We ran r²SCAN on triclinic K₂Na₂SiO₄ (No. 2) and found that its D_calc is 2.65 g/cm³, its energy relative to competing phases is 12 meV per atom and its cohesive energy (E_coh) is 4.44 eV/atom.
When hexagonal Ti₃O (No. 191) is calculated with GGA-PBEsol, the D_calc is 5.01 g/cm³ and the density of states at the Fermi level is 0.15 per eV per atom.
We ran r2SCAN+U on MnMoO4 (Cmmm) and found that its magnetization M is 0.83 μB per atom.
When orthorhombic NOCl (No. 62) is calculated with r2SCAN+rVV10, the calculated bandgap energy is 2.21 eV.
When tetragonal LaIr₂Sn₂ (No. 129) is calculated with r²SCAN, the magnetization M is 0.00 μB per atom.
We ran HSE on orthorhombic KLiB₂O₄ (No. 31) and found that its calculated min. direct gap is 6.34 eV, its D_calc is 2.25 g/cm³ and its energy relative to competing phases is 47 meV per atom.
We ran HSE on triclinic TlLa₂Cl₇ (No. 1) and found that its enthalpy of formation is -2.32 eV/atom.
We ran r²SCAN on rhombohedral IrSi₃P₃ (No. 160) and found that its average volume per atom is 16.9 Å^3/atom.
When GdZrN2 (R-3m) is calculated with r²SCAN, the enthalpy of formation is -1.90 eV/atom.
When orthorhombic SbSF (No. 36) is calculated with HSE, the calculated bandgap energy is 2.09 eV.
When tetragonal Lu₂ZrO₄(SeO₄) (No. 121) is calculated with r²SCAN, the magnetization M is 0.00 μB per atom.
When orthorhombic CaNi₅Si₃ (No. 63) is calculated with r²SCAN, the D_calc is 5.67 g/cm³, the energy relative to competing phases is -34 meV per atom, the cohesive energy (E_coh) is 4.97 eV/atom and the density of states at the Fermi level is 0.43 per eV per atom.
We ran GGA-PBE on hexagonal V₇B₁₀P₂ (No. 187) and found that its elastic shear modulus is 216 GPa and its E is 507 GPa.
We ran r²SCAN on Yb2Al3Sn3 (Immm) and found that its D_calc is 7.42 g/cm³, its energy relative to competing phases is 62 meV per atom, its cohesive energy (E_coh) is 3.42 eV/atom and its density of states at the Fermi level is 0.42 per eV per atom.
When tetragonal Na₂Cd₂O₃ (No. 109) is calculated with GGA-PBE, the magnetization M is 0.00 μB per atom.
When RbMnSbSe3 (Cmc21) is calculated with r2SCAN+rVV10, the largest local moment is 4.19 μB, the magnetization is 0.00 T and the energetic preference for ferromagnetism over the lowest-lying alternative ordering is -52 meV per magnetic atom.